DFT results

crystal & space group & system & method & remark & result \\
\hline
a-In–Ga–Zn–O with cation ratio In:Ga:Zn = 5:1:3 & - & O atom (neighbours Ga at 1.79 Å (which has 4 O), Zn at 1.94 Å (4 O), In at 2.23 Å (4 O); 3.48 Å from the defect) at an O vacancy holding one H (charge -1; as H on metal; the missing O was bonded to 2 In, 1 Ga and 1 Zn; nearest metals Ga at 1.8 Å, In at 2.1 Å, In at 2.2 Å, Zn at 2.2 Å and In at 3.5 Å) & LAK on r2SCAN geometries & such values missed their lab check; a learned potential made the glass; it may ionize in a larger cell; metals trap two of the electrons, and in HSE06 such forms are almost never as stable as charge +1 & ¹⁷O quadrupole coupling constant (C_Q) 4.35 MHz; EFG asymmetry parameter η 0.73 \\
initially bare InP(110), after adsorbing 2.7 N per nm² & - & reaction 1/2 N2(g) → N(surface), 1.47 nm² cell & RPBE//r2SCAN+rVV10 & r2SCAN+rVV10 missed its lab check on metals; a rebuilt layer, which a real surface needn't reach & integral reaction energy at this coverage, averaged from zero coverage 0.47 eV; mean energy change of the reaction on going from 1.4 nm⁻² to this coverage -0.03 eV \\
monoclinic ZrO2 & - & chlorine dopant on an oxygen site paired with a tantalum dopant on a zirconium site, charge 0, spin 1, on the O site with 3 Zr at a mean 2.09 Å, about C1 symmetry, nucleus: Cl with 1 Ta at 2.36 Å, 2 Zr at 2.44 to 2.61 Å and 3 O at 2.65 to 2.71 Å, part of the defect, 2.36 Å from the atom with the most spin & HSE06 & the sign means little, as η is near 1 & ³⁵Cl quadrupole coupling constant 11.4 MHz; EFG asymmetry parameter η 0.96 \\
cuprite (Cu2O) & - & chlorine dopant on an oxygen site paired with a copper vacancy, energetically preferred configuration in each charge state & DD-r2SCAN & the supercell may bias an open shell's anisotropy; not checked against measurements & min. slope of formation energy vs. (001) biaxial tensile strain across orientational variants of the defect, q = -1, EF = VBM 11 meV/%; max. slope of formation energy vs. (001) biaxial tensile strain across orientational variants of the defect, q = -1, EF = VBM 16 meV/%; rate of change of the formation energy with uniaxial-stress tensile strain along [110], q = -1, Fermi energy at the valence band edge, lowest value over orientations -10 meV/%; max ∂E_form/∂ε for [110] uniaxial stress, tension positive, maximum taken over orientations, charge state q = -1, εF = VBM 16 meV/% \\
rutile TiO2 & P42/mnm, No. 136 & ruthenium dopant on a titanium site, spin-polarized, total moment 1 μB at charge state -1 and 0 μB at charge state -2 & HSE06 & depends on the cell's size & mass-weighted displacement ΔQ between charge states -1 and -2 1.47 amu^½ Å; maximum ionic displacement between the -1 and -2 charge states 0.06 Å \\
Cl-doped MgZnO2 (Pmc2₁), 3.12% Cl_O, 1.3×10²¹ cm⁻³ & - & ordered alloy, periodic array of neutral dopants, site beside 2 Mg and 2 Zn, at the undoped r2SCAN lattice, site symmetry m & r²SCAN & not checked against measurements; another form is close in energy, and other methods may prefer it & lattice strain along a if the cell were freed 0.746 %; relaxed-cell strain along b 0.935 %; (c − c₀)/c₀ expected on cell optimisation 0.645 %; dopant lattice expansion coefficient β = (Δa/a)/N 5.86 Å³; calculated Eg(strained) − Eg(unstrained) for the dopant-induced lattice strain alone -0.073 eV \\
m-HfO2 & - & carbon dopant on an oxygen site paired with a tantalum dopant on a hafnium site, energetically preferred configuration in each charge state & HSE06 & its two charges lie on unlike sites or axes; not checked against measurements & charge-state transition level (2+/-) referenced to the VBM 2.66 eV; pressure dependence of the (+2/-1) level above EV, d(ET − EV)/dP 3 meV/GPa; shift per unit pressure of the (+2/-1) trap depth measured from the conduction band edge, EC − ET -2 meV/GPa \\
Rh & Fm-3m, No. 225 & randomly distributed substitutional In on Rh sites, defect-to-lattice-site ratio 2.9:100, frozen ions, orientationally averaged & LDA + Kubo-Greenwood on PBEsol geometries & - & ρ0 9.8 μΩ cm; residual resistivity per unit defect concentration 3.4 μΩ cm per % of sites \\
interstitial C near the polar-face SiO2/4H-SiC interfaces, model 3 & - & a-SiO2 on 4H-SiC(000-1) (carbon face), 0.6 Å from interface 2 into the amorphous layer, 1 C + 1 O neighbours for q = +2, 1 C + 1 H + 1 O + 1 Si neighbours for q = -2 & TASK & one site in one model; shallow levels aren't counted; includes a wider rearrangement of the stack & favored charge state with the Fermi energy at the 4H-SiC VBM 2 e; stable charge state at the CBM of 4H-SiC 0.00 e \\
an extra Ni atom in amorphous ZrSiO4 & - & mean over cells' lowest sites & HSE06 on r2SCAN geometries & not checked against measurements; a learned potential made the glass & charge-state transition level (2+/+) referenced to the VBM 3.42 eV; charge-state transition level (+/0) referenced to the VBM 4.42 eV \\
layered hexagonal AlN alloyed with Zn and Hf (8.33% and 8.33% of the cation sublattice, respectively), flat layers imposed & - & epitaxially strained to the (0001) plane of the wurtzite phase at +3% biaxial strain, single Al40Zn4Hf4N48 SQS & r²SCAN & the same calculation in HSE06 missed its lab check & calculated bandgap (counting any defect levels) 2.65 eV \\
interstitial H in amorphous In-La oxide (In:La = 5:1) & - & charge +1, as a hydroxyl whose O is bonded to In at 2.16 Å, In at 2.51 Å, La at 2.94 Å, with the next O 1.93 Å from H & r²SCAN & a learned potential made the glass; this method's wavenumbers just missed their lab check & O-H stretching vibration wavenumber without anharmonic correction 3462 cm^-1; interatomic distance of the O–H bond 0.979 Å; Bader net charge on hydrogen 0.58 e \\
MoBr4* + Al* → MoBr3* + AlBr* on Mo(110) predosed to 14.3 Al per nm² & - & periodic surface cell of 1.12 square nanometres & RPBE//rev-vdW-DF2 & the clean surface was searched harder than the layer & TS energy shift, covered minus clean surface, gas-referenced 2.30 eV \\
substitutional Y on the Cu site in amorphous Cu50Zr50 & - & mean across local environments, one per site & RPBE on r2SCAN geometries & not checked against measurements; a learned potential made the glass & energy of substitution with Y and Cu chemical potentials taken from the bulk elements 1.34 eV \\
Ca-substituted wurtzite ZnO (50% cation-site substitution) & - & fully relaxed, single Zn24Ca24O48 SQS, single domain & r2SCAN+rVV10 & this method missed its lab check & effective piezoelectric coefficient d33,f of a clamped film along c 24.14 pm/V \\
the reaction SiHCl3* → SiHCl2* + Cl* on Si-terminated NbSi2(10-12) precovered with 16.3 F per nm² & - & 1.53 nm² cell & rev-vdW-DF2 & this method missed its lab check on clean surfaces' barriers; the layer has a lower arrangement that the search missed; the barrier may be too high, as the path starts above the reactants' lowest state; the surface itself rearranges; the layer rearranges into a higher form than its reference, and a lower one may exist; may include a further rebuilding of the surface; the clean surface's value is doubtful & TS energy shift, covered minus clean surface, gas-referenced 4.25 eV \\
W atom migration along the coincidence-matched Ir(111)/TiN(111) heterointerface with Ti-terminated TiN & - & commensurate 16:13 interface supercell, rotated 13.9°, TiN strained 0.8%/0.8% & RPBE & the same calculation in r2SCAN missed its lab check; an idealized interface; metastable, as the host can rebuild around the defect & diffusion barrier of the W_IrV_Ir pair along [-101] 2.95 eV; diffusion barrier of the W_IrV_Ir pair along [1-21] 2.95 eV \\
the reaction HCHO* → HCO* + H* on Ir(100) & - & - & r2SCAN+rVV10//rev-vdW-DF2 & the same calculation in rev-vdW-DF2 missed its lab check & reaction barrier measured from the adsorbed reactant 0.00 eV; apparent activation barrier, referenced to the gas-phase reactant -1.83 eV \\
amorphous ternary oxide containing gallium and zinc in a mole ratio of 1 to 5 & - & O atom (neighbours Ga at 1.81 Å (which has 4 O), Zn at 1.93 Å (4 O), Zn at 1.96 Å (4 O)), melt-quench model no. 4, without defects, 1 eV smearing, energy calibration from the experimental ZnO peak position & r2SCAN with half a core hole & not checked against measurements; a learned potential made the glass & maximum cross-section σ_max of the 1st of 3 O K-edge absorption peaks 0.96 Mb; O K-edge XAS peak cross-section (peak 2 of 3) 1.18 Mb; oxygen K-edge X-ray absorption cross section at peak 3 of 3 0.53 Mb \\
EtOH adsorbed on α-quartz SiO2(0001) with 9.7 F per nm² & - & molecular adsorption, coverage 0.70 nm⁻² & r2SCAN+rVV10 & - & surface distortion energy 0.81 eV; ΔE_def of the adsorbate 0.03 eV; interaction energy (E_int) of the distorted fragments, adsorbate and surface -1.36 eV; nonlocal dispersion component of E_ads -0.20 eV \\
gas-phase dissociation CoCp(NCMe)⁺ (rearranged) → Co(NCMe)⁺ + Cp & - & NCMe: acetonitrile & ωB97M-V//ωB97X-D3(BJ) & not checked against measurements & ΔE of dissociation at 0 K 3.44 eV \\
antipolar orthorhombic (Pbca) Hf0.5Zr0.5O2 with Mg on 3.12% of the cation sites and compensating vacancies on 1.56% of the O sites & - & clamped to the polar phase's (001) plane at +3% biaxial strain, in its own lowest orientation, one quasi-random Zr16Hf15MgO63 cell & HSE06 on r2SCAN+rVV10 geometries & not checked against measurements & shift of the highest occupied level from its position in the polar Pca2_1 film, using anion alignment -0.06 eV; E_CBM − E_CBM(polar Pca21 film), aligned at the anions 0.17 eV \\
O vacancy plus H close to the interface between monoclinic-phase HfO2(001) and amorphous SiO2 & - & distance to interface 1 = 2.5 Å, in m-HfO2 & HSE06 & one site in one model; a metastable level; the passivant doesn't stay bonded at the defect; its depth differs with its charge; this method missed its lab check & defect level (+3/+2) measured from the valence band edge of monoclinic HfO2 3.29 eV \\
cubic GaP & - & vanadium interstitial defect, most stable configuration on the diffusion path & HSE06 & not checked against measurements & elastic dipole P at charge 0, with Pij = P δij (positive for expansion of the host) 4.4 eV \\
B1 MgO & - & vanadium dopant on a magnesium site, charge +3, atom: Mg with 6 O at 2.04 to 2.16 Å, 3.0 Å from the defect & HSE06 ΔSCF on r2SCAN geometries & such values missed their lab check, which had only other elements; the frozen core may make Mg's shifts 10 to 20% too large & Mg 2p core-electron binding energy shift (ΔCEBE) relative to the pristine lattice 1.23 eV \\
a-In–Ga–Zn–O with cation ratio In:Ga:Zn = 5:1:6 & - & Zn atom (bonded to 5 O; 3.44 Å from the defect) at an O vacancy holding two H (charge 0; as two H on metals; the missing O was bonded to 4 Zn; nearest metals Zn at 1.9 Å, Zn at 1.9 Å, Zn at 1.9 Å, Zn at 2.2 Å and Ga at 3.5 Å) & r²SCAN & not checked against measurements; a learned potential made the glass; with the core hole its sign may differ & initial-state Zn 1s core-level shift (CLS) from the mean Zn binding energy in the defect-free film -0.41 eV; defect-induced initial-state shift in the Zn 1s binding energy of the same atom -0.15 eV \\
Ir3Ta & Pm-3m, No. 221 & (111)-oriented surface, L12 structure, 15.7 Å slab, relaxed in the 1×1 cell, cut between atomic planes 2.25 Å apart, with Ir and Ta outermost on both sides, for the outermost Ir atom & r²SCAN & - & outward displacement from the ideal bulk position -0.06 Å; magnitude of the lateral shift from the unrelaxed bulk position 0.03 Å; partial charge from Bader analysis -0.60 e; minimum Ir-Ta distance 2.627 Å \\
the reaction Hf(NH2)Cp2Cl2* → HfCp2(NH)Cl2* + H* on Hf/N-terminated HfN(100) & - & - & optB88-vdW//rev-vdW-DF2 & this method puts whole depositions too far uphill; an adsorbate's ring lies on the surface, and has nearly left its metal & surface reaction energy ΔE, each adsorbate in its own cell -0.07 eV \\
N vacancy decorated with 2 F atoms in the interfacial region of SiO2 on the polar faces of GaN & - & at a depth of 1.3 Å in GaN, measured from interface 1 between its Ga face (0001) and SiO2 & TASK & one site in one model; the same calculation in HSE06 missed its lab check & ε(+1/-1) − E_VBM, GaN 2.26 eV \\
SiH2Cl adsorbed on Si-terminated IrSi(011) (axes b < a < c) precovered with 8.9 Cl per nm² & - & periodic surface cell of 1.57 square nanometres & RPBE//rev-vdW-DF2 & the same calculation in rev-vdW-DF2 missed its lab check on clean surfaces; the layer rearranges into a higher form than its reference, and a lower one may exist & reaction energy to form it from the gases SiH4, HCl and H2 -0.03 eV; E_ads − E_ads(clean surface), positive if weaker 1.61 eV \\
heavily As-doped diamond (Fd-3m, doping concentration 1.4 × 10²¹ cm⁻³, 0.781% of C lattice sites) & - & neutral dopants arranged periodically, fixed undoped r2SCAN cell, without spin-orbit interaction & LAK on r2SCAN geometries & not checked against measurements & Ω_cell × rms electron–dopant matrix element Mkk′ for k and k′ 0.88 Å⁻¹ apart at 0.00 eV from the band edge 55 eV Å³ \\
RuCpEt(CO)2 adsorbed on bare Cu(111) & - & molecular adsorption, coverage 1.14 nm⁻² & r2SCAN+rVV10 & - & net charge of the adsorbed species by Bader partitioning -0.26 e; work function shift upon adsorption -1.36 eV \\